Simulation summary

Within optB88-vdW//rev-vdW-DF2, the reaction Ru(cymene)(tmm)(g) + 38 O3(g) → Ru(s) + 14 CO2(g) + 38 O2(g) + 10 H2O(g) (cymene: p-cymene, tmm: trimethylenemethane) (remark: this method missed its lab check, putting depositions too far uphill) is found to have a ΔE_elec of reaction of -130.56 eV, a Gibbs free energy of reaction at 200 °C and 1 bar partial pressure of each gas of -145.88 eV, a Gibbs free energy of reaction at 300 °C and 1 bar partial pressure of each gas of -149.21 eV and a Gibbs free energy of reaction at 400 °C and 1 bar partial pressure of each gas of -152.45 eV.
the reaction ring-C6* → chain-C6* on Si-terminated tetragonal MoSi2(112) (chain-C6: a chain of bare carbon atoms, ring-C6: a ring of bare carbon atoms) was studied in RPBE//rev-vdW-DF2 (remark: not checked against measurements; a pose that displaces a surface atom is lower), where its surface reaction energy ΔE, each adsorbate in its own cell equals -1.98 eV.
An O atom (bonded to 1 In, 2 Ga and 1 Zn at 1.87 to 2.36 Å) in amorphous In-Ga-Zn-O (In:Ga:Zn = 3:1:1) (sample 2, generated by quenching, no defect introduced) was studied in LAK on r²SCAN geometries (remark: such values missed their lab check; a learned potential made the glass), where its ¹⁷O NMR quadrupolar coupling parameter C_Q equals 2.09 MHz.
Within PBE0-D3(BJ) on r²SCAN+rVV10 geometries, the reaction P=O + NH3 → P(NH2)-OH of one molecule with one P=O bond in PSG with a 1:8 P:Si atomic ratio (modeled as Si32P4O74) (at an individual P=O group chosen for a low-lying transition state, bond distance 1.45 Å, target P bearing 4 O, the group's O linked to 1 P) (remark: the same calculation in r2SCAN+rVV10 missed its lab check on reaction energies; the glass is a bond-switching model) is found to have a reaction energy ΔE referenced to the isolated molecule and the bare glass, negative if favorable of 0.39 eV.
Within r²SCAN on r²SCAN+rVV10 geometries, intact adsorbed Si(OEt)4 on (111)-oriented CoSi2 with a bare surface ending in the atomic planes Si, Co, Si (θ = 0.91 nm⁻²) is found to have an electron work function (EWF) with adsorbate of 3.29 eV.
Within r2SCAN meta-GGA, an O atom (bonded to 1 In and 2 Ga; 3.10 Å from the defect) at an O vacancy holding one H (charge +1; as H on metal; the missing O was bonded to 3 Ga; nearest metals Ga at 1.8 Å, Ga at 2.2 Å, Ga at 2.3 Å, Ga at 2.8 Å and Ga at 3.4 Å) in In-Ga-O in the amorphous phase (In:Ga at. ratio 1:5) (remark: not checked against measurements; a learned potential made the glass; without the cell's charged background, about 0.2 eV higher per unit of positive charge; with the core hole its sign may differ) is found to have an initial-state O 1s binding energy relative to the average for oxygen in the defect-free film of 0.57 eV and an initial-state chemical shift of the O 1s XPS binding energy from the same atom's defect-free value of 0.00 eV.
Ir-on-Ir(111) thermal ALD with Ir[MeC(NMe)2](CO)2 and H2O2 half-cycles (doses: 10 Pa for 2 s then 100 Pa for 10 s, with 5 s purges, Me-amd: N,N'-dimethylacetamidinate) was studied in a mean-field microkinetic model on rev-vdW-DF2 (worse than guessing on published processes) (remark: this model missed its lab check; the model has no sink for the precursor's carbon, so any that stays limits growth; by-products leave only because the model's crowding weakens their binding; unlimited, CVD-like growth from an endless supply of gas, with solid C favoured; the outcome rests on a by-product's vapour pressure, which is very unsure), where its net growth per cycle (GPC) of Ir at 400 °C equals 170 atoms/nm².
Within optB88-vdW//rev-vdW-DF2, the (01-11) Ni2Al3 surface (No. 164) (outer planes as cut: Al/Al/Ni/Al at depths of 0.0/1.1/1.4/1.9 Å, axes: 4.0 × 4.0 × 4.9 Å) (remark: not checked against measurements) is found to have a WF of 4.69 eV.